Calculated properties

According to r2SCAN meta-GGA, interstitial W in ZB gallium(III) arsenide (net magnetization 2 μB (q = +2), 1 μB (q = +1)) (remark: such energies were too low in their lab check) has a vertical emission energy if radiative (electron capture at charge +2) of 0.53 eV, a vertical photoionization energy (electron release from charge +1) of 0.85 eV, a vertical emission energy if radiative (hole capture at charge +1) of 0.11 eV and a vertical photoionization energy (hole release from charge +2) of 0.43 eV.